tetragonal Na2InAlS4 (I-4) by r2SCAN -> average high-frequency dielectric constant 4.003, direction-averaged n(0) 2.001, Δn (ne − no) 0.013